compound & case & functional & remark & O K-edge XANES peak height (absolute cross section, peak 1 of 3) [Mb] & peak absorption cross section at the oxygen K edge (2nd peak out of 3) [Mb] & O K-edge NEXAFS cross section at the 3rd of 3 maxima [Mb] \\
\hline
amorphous 1:3:2 indium-gallium-zinc oxide & O atom (neighbours Ga at 1.93 Å (which has 3 O), Ga at 1.97 Å (4 O), Zn at 2.10 Å (5 O), In at 2.27 Å (5 O); 2.87 Å from the defect) at an O vacancy (charge 0; the missing O was bonded to 2 Ga and 1 Zn; nearest metals Ga at 1.5 Å, Ga at 1.5 Å, Zn at 2.0 Å, Ga at 2.9 Å and Zn at 3.5 Å), broadened by 1 eV, energy scale aligned to the experimental peak of ZnO & r2SCAN with half a core hole & not checked against measurements; a learned potential made the glass & 0.90 & 1.24 & 1.21 \\